DFT results

SevenNet-0+D3(BJ) (machine-learned potential) gives orthorhombic LuSc2InGaN5 (Imm2) a bulk modulus of 191 GPa. PET-OMat-S (machine-learned potential) predicts that La2CuSiAl6 (P4mm) has a bulk modulus of 77 GPa.